First-principles data

HSEsol run on MnRh in Pm-3m, +2.4% biaxial strain in the (110) plane finished: lowest q = 0 optical phonon frequency ν_opt (minus sign if imaginary) = 206.5 cm^-1
rVV10 run on TiS3 in Cmcm, No. 63, -0.75% biaxial strain parallel to (010) finished: lowest q = 0 optical phonon frequency ν_opt (minus sign if imaginary) = 53.69 cm^-1
DFT (PBEsol) run on NaAuBaTeSe in P2, No. 3, uniaxial strain ∥ [010]: -1.6% finished: lowest q = 0 optical phonon frequency ν_opt (minus sign if imaginary) = 35.67 cm^-1, average high-frequency dielectric constant = 6.309, directionally averaged long-wavelength refractive index = 2.512
DFT (PBEsol) run on MgSbSe2I in C2/m, +1.6% uniaxial strain along [100] finished: lowest q = 0 optical phonon frequency ν_opt (minus sign if imaginary) = 40.39 cm^-1, average high-frequency dielectric constant = 9.696, directionally averaged long-wavelength refractive index = 3.114
SevenNet-0 (machine-learned potential) run on MgBi2HfO6 in R3, No. 146, [11-20], [0001] shear strain component = +1.5% finished: lowest q = 0 optical phonon frequency ν_opt (minus sign if imaginary) = 70.56 cm^-1
DFT (PBEsol) run on YBiO4 in C2/c, No. 15 finished: lowest q = 0 optical phonon frequency ν_opt (minus sign if imaginary) = 99.28 cm^-1
PET-OMat-S (machine-learned potential) run on Rh2ZnIn in P4/mmm, No. 123, -2% biaxial strain parallel to (110) finished: lowest q = 0 optical phonon frequency ν_opt (minus sign if imaginary) = 117.2 cm^-1
PET-OMat-S (machine-learned potential) run on Ba2Hg3Ga in Pmm2, No. 25, in the unit cell of Ba2Ag3Ga finished: lowest q = 0 optical phonon frequency ν_opt (minus sign if imaginary) = 37.62 cm^-1
DFT (r2SCAN) run on L10 VIr in P4/mmm, +1.8% shear strain between [110] and [001] finished: lowest q = 0 optical phonon frequency ν_opt (minus sign if imaginary) = 172.5 cm^-1
DFT (r2SCAN) run on KLi2SbS4 in I-42m, No. 121, [110], [001] shear strain component = +3% finished: lowest q = 0 optical phonon frequency ν_opt (minus sign if imaginary) = 89.30 cm^-1, average high-frequency dielectric constant = 4.121, directionally averaged long-wavelength refractive index = 2.030
DFT (PBEsol) run on PbZn3S4 in P-43m, No. 215 finished: lowest q = 0 optical phonon frequency ν_opt (minus sign if imaginary) = 52.86 cm^-1, average high-frequency dielectric constant = 7.066, directionally averaged long-wavelength refractive index = 2.658, n_e − n_o = 0.000
PET-OMat-S (machine-learned potential) run on CaMoSe4 in I41/a finished: lowest q = 0 optical phonon frequency ν_opt (minus sign if imaginary) = 24.41 cm^-1